Calculated properties

RPBE//rev-vdW-DF2 predicts that the loss of one H atom from adsorbed COOH to the Rh(211) surface, leaving CO₂* and H*, at a CO precoverage of 5.6 per nm² (1.07 nm² cell) (remark: the barrier may be too high, as the path starts above the reactants' lowest state) has an Ea from the adsorbed reactant of 1.14 eV and a reverse activation energy relative to the separately adsorbed products of 1.43 eV.
optB88-vdW//rev-vdW-DF2 predicts that the reaction Mo(CH2CHCH2)Cp(CO)2* → Mo(CH2CCH2)Cp(CO)2* + H* on Mo(321) precovered with 10.8 NH per nm² (1.67 nm² cell) (remark: the same calculation in rev-vdW-DF2 missed its lab check on clean surfaces' barriers; an adsorbed state may be short-lived; it may split as it lands) has an Ea from the adsorbed reactant of 1.17 eV.
RPBE//rev-vdW-DF2 gives the reaction Ir(cod)(Cp)* → Ir(Cp)* + cod* on Ir(111) precovered with 1.2 (Cp) per nm² (1.61 nm² cell, cod: 1,5-cyclooctadiene) (remark: a stray imaginary mode, so a lower structure may lie near; DFT didn't follow the whole path; the reactant is unbound in this method, so this means little) an Ea from the adsorbed reactant of 2.76 eV.
r2SCAN+rVV10//rev-vdW-DF2 predicts that the reaction Ru(Me-amd)2(CO)2* → Ru(Me-amd)(CO)2* + Me-amd* on Ru(0001) precovered with 5.0 O per nm² (1.59 nm² cell, Me-amd: N,N'-dimethylacetamidinate) (remark: the same calculation in rev-vdW-DF2 missed its lab check on clean surfaces' barriers) has an Ea from the adsorbed reactant of 0.52 eV and a saddle-point energy with respect to the gaseous reactant of -4.03 eV.